Formula & Symmetry & System & Method & Remark & Result \\
\hline
TiN & Fm-3m & open step along [11-2] on the N-ended (111) surface, unreconstructed, one layer high, from the vicinal (153) surface with terraces 4.5 Å wide, second lowest-energy edge termination in PBEsol at midway chemical potentials, whose least coordinated atom is N with 2 neighbours, stoichiometric, for the N atom with 4 neighbours within 2.53 Å & PBEsol & - & z − z$_{bulk}$ (z along the outward normal of the vicinal surface) -0.15 angstrom; mean bond-length relaxation (d − d$_{bulk}$)/d$_{bulk}$ -3.9 % \\
gaseous Ta(SH)5⁻ & - & doublet, anion of: pentakis(sulfanyl)tantalum & ωB97X-D3(BJ) & - & shortest center-to-ligand Ta-S distance 2.402 angstrom; longest Ta–S distance from the central atom to a ligand 2.442 angstrom; smallest ∠(S–Ta–S) 86 deg; θ$_{max}$(S–Ta–S) 167 deg \\
amorphous In-Ga-Zn oxide (In:Ga:Zn = 4:2:3) & - & 32 In atoms, defect-free, quenched sample 5 & HSE06 on r2SCAN geometries & such values missed their lab check, which had only other elements; a learned potential made the glass & mean absolute ¹¹⁵In NQCC (C_Q) over all In nuclei 210 MHz; mean absolute ¹¹⁵In quadrupolar coupling constant C_Q over the 15 sites coordinated by 5 O atoms 222 MHz; mean absolute ¹¹⁵In quadrupolar coupling constant C_Q over the 16 sites coordinated by 6 O atoms 189 MHz \\
amorphous InGaZnO4 of low density (5.24 g/cm³) & - & O atom (bonded to 3 In at 2.05 to 2.16 Å), defect-free, quenched sample 3 & HSE06 on r2SCAN geometries & such values missed their lab check; a learned potential made the glass & C_Q (e²qQ/h) of ¹⁷O 5.26 MHz \\
vitreous GeS$_2$ & - & reaction Ge-S + HF → Ge-F + H-S of one molecule with one Ge-S bond, for cleavage of one 2.25 Å bond selected for a low transition-state energy, where the attacked Ge has 4 S neighbors and the departing S has 2 Ge neighbors, with an Ge–S–Ge angle of 104° & r2SCAN on r2SCAN+rVV10 geometries & not checked against measurements; a learned potential made the glass; other bonds change too; includes a lasting rearrangement of the glass & initial-state energy (molecule next to the bond) referenced to the free gas and the bare glass -0.02 eV \\
AlCl3 on Si(110) whose top Si atoms each carry one H & - & molecular adsorbate, areal density 0.80 nm⁻² & r2SCAN+rVV10 & - & adsorption-induced vacuum level shift 0.73 eV \\
Pt(111) (clean surface) & - & reaction MoCl5 → MoCl4* + Cl*, slab cell with a surface area of 1.07 nm² & r2SCAN+rVV10 & this method missed its lab check on barriers; its electronic state is in doubt & transition-state level, with the zero of energy at the separated reactants -3.11 eV \\
gas-phase dissociative ionization e⁻ + GaMe2(CH2tBu) → GaMe(CH2tBu)⁺ + CH3 + 2 e⁻ & - & - & PBE0-D3(BJ)//ωB97X-D3(BJ) & not checked against measurements & thermodynamic energy threshold E$_{thr}$ at 0 K 8.69 eV \\
bare RuAl(110) & - & Ru atom (bonded to 4 O, and to 2 Al and 2 Ru of the surface) of intact adsorbed RuO4, coverage 1.00 per nm² & PBEsol ΔSCF on r2SCAN+rVV10 geometries & not checked against measurements; partly dissociated, with a bond stretched by over 18%; at best metastable, as a reacted form is lower; less sure for a transition metal in a compound & Ru 3d5/2 chemical shift from ruthenium bonded to 4 O in the free RuO$_4$ molecule, vacuum-referenced by adding the adsorbate-free surface's work function -10.50 eV \\
indium gallium oxide (amorphous, 1 In per 2 Ga) & - & O atom (neighbours Ga at 1.89 Å (which has 4 O), Ga at 2.02 Å (5 O), In at 2.14 Å (5 O), In at 2.57 Å (5 O), In at 2.60 Å (6 O); 2.68 Å from the defect) at an O vacancy holding one H (charge -1; as H on metal; the missing O was bonded to 4 In; nearest metals In at 2.0 Å, In at 2.1 Å, In at 2.2 Å, In at 2.8 Å and Ga at 3.3 Å) & LAK ΔSCF on r2SCAN geometries & not checked against measurements; a learned potential made the glass; metals trap two of the electrons, and in HSE06 such forms are almost never as stable as charge +1; without the cell's charged background, about 0.2 eV higher per unit of positive charge & O 1s core-level shift (CLS) from the mean O binding energy in the pristine film -0.33 eV \\
Nb & Im-3m & Mn on Nb's site at the coherent twin boundary on (112), after sliding sideways from the ideal structure & r2SCAN & - & QTAIM charge of Mn in the site adjacent to the fault plane -0.33 e; nearest-neighbour distance of Mn at the site closest to the fault plane 2.801 angstrom; Q$_{Bader}$(Mn), far from the fault -0.36 e; d$_{NN}$(Mn) far from the fault 2.856 angstrom; V$_{rel}$ (far from the fault) -3.9 Å^3 \\
Si–O scission by OH⁻(aq) in the SiF$_3$-OGe(OH)$_3$ cluster representing the oxide of SiGe & - & microsolvated by 3 extra waters, 1 mol/L etchant, associative route & ωB97M-V/C-PCM//B3LYP-D4 & this method missed its lab check; the change with temperature is unreliable & base-10 logarithm of the per-bond Eyring rate in s⁻¹ at 80 °C and an etchant concentration of 1 mol L⁻¹ 2.3 \\
CHCHC(CHC)CHCH* dissociation to CHCHC(CHC)CHC* + H* at the (0001) surface of cobalt & - & - & harmonic transition-state theory on r2SCAN+rVV10//rev-vdW-DF2 & the same calculation in rev-vdW-DF2 missed its lab check on barriers; its magnetic state may differ from rev-vdW-DF2's & base-10 logarithm of the forward reaction rate constant in s⁻¹ at 200 °C 7.0; base-10 logarithm of the forward reaction rate constant in s⁻¹ at 300 °C 8.1; base-10 logarithm of the forward reaction rate constant in s⁻¹ at 400 °C 8.9; log10 of the reverse rate coefficient in s⁻¹ per surface site at 300 °C, for unit coverages of the reacting species 8.4 \\
the gas-phase dissociative electron attachment e⁻ + TaO(OH)2 → Ta(OH)2 + O⁻ & - & - & ωB97M-V//ωB97X-D3(BJ) & not checked against measurements; a ground state's spin is unsure & thermodynamic energy threshold E$_{thr}$ at 0 K 6.17 eV \\
zinc-blende SiGe & F$\bar{4}$3m, #216 & vacancy–F defect pair (Vac$_{Ge}$–F$_{i}$), an ordered alloy, charge -1, spin 1, about Cs symmetry, nucleus: Si with 4 Ge at 2.39 to 2.40 Å, 2.39 Å from the atom with the most spin, mean of 2 alike & DD-PBE0 on HSE06 geometries & the isotropic part lacks core polarization & isotropic hyperfine constant a(²⁹Si) -5.97 MHz; A$_{dip}$(²⁹Si) (A∥ = A$_{iso}$ + 2A_dip) -1.43 MHz \\
hydroxylated monoclinic HfO$_2$($\bar{1}$11) surface with terminal and bridging OH densities of 2.3 and 2.3 nm⁻², respectively & - & reaction O-H* + SiMe3(NC4H8) → O-SiMe3* + pyrrolidine (first ligand exchange), lateral cell area of 1.31 nm² & r2SCAN+rVV10 & - & Bader charge on the reacting O atom in the transition state -1.28 e; Bader charge on the reacting H atom in the transition state 0.50 e; Bader charge on the reacting Si atom in the transition state 2.97 e; Bader charge on the reacting N atom in the transition state -1.35 e \\